Simulation summary

Within r²SCAN, neutral V_N (site 4 of 5) in Nb5WCN5 in Cm (pure-element reservoirs, 36-atom supercell) is found to have a formation enthalpy of 2.95 eV.

Within r²SCAN, Mo substituting for W in WNi4 in I4/m (16.7% Mo) is found to have an a-axis length of 5.683 Å, a c-axis length of 3.514 Å, an average distance from the dopant site to its 12 nearest neighbors of 2.526 Å and a volume change per atom of -0.045 %.